[ωB97X-D3(BJ)] Ti(OH)2I2 + H2O → Ti(OH)3I + HI protolysis transition state in the gas phase, singlet path: interatomic distance R(Ti-I) of the cleaving bond = 3.64 Å, Mayer bond order of the breaking Ti–I bond = 0.16, interatomic distance R(H-O) of the cleaving bond = 1.29 Å, Mayer bond order of the breaking H–O bond = 0.33, incipient Ti–O bond distance = 1.91 Å, Mayer bond order between the bond-forming Ti and O atoms = 0.74